Computed values

| crystal | space group | system | theory | remark | electron affinity [eV] |
|---|---|---|---|---|---|
| HMnCl3 | P-1 | two-dimensional (2D) nanosheet, thickness of 2 layers | HISS | not the ground state | 2.41 |
| ordered Mg0.5Hg0.5S | - | (010)-oriented slab, ca. 9 Å thick, in the ordered crystal's own setting | DFT (r2SCAN) | - | 4.27 |
| RhSbSe4 | - | arsenic on the selenium site (As(Se)) (next to 1 Rh and 2 Sb) in a sheet, 1 out of 24 | HISS | - | 6.05 |
| InB3N4(11-20) slab | P3m1 | film thickness 5.5 Å | DFT (PBEsol) | doubtful: the cells may differ in a second way, such as a distortion that only some of them made, so their differences needn't come from the stated change | 4.19 |
| LuMoO4Cl | P-1 | (010) surface, 11.9 Å film | hybrid DFT (HSE06) | - | 4.85 |
| scheelite-type cesium pertechnetate(0 0 1) slab | - | film thickness 7.0 Å | HLE16 | - | 5.42 |
| Ca3VN3 | Cmcm | (001) surface, 5.0 Å film | HISS | - | 1.66 |
| BaN6 | P21/m | (010) surface, 6.5 Å film | HISS | - | 0.91 |